Simulation summary

Within DFT (r2SCAN), orthorhombic Ag1 Ca1 O6 Pb2 (Cmmm) is found to have a calculated band gap of 0.0 eV.
When Mo2 N1 (phase not stated) is measured, the formation enthalpy is -19.5 kcal/mol (298.15 K, combustion calorimetry). Within DFT (PBEsol), hexagonal Mo2 N1 (P63/mmc) is found to have an energy of formation of -0.3 eV per atom.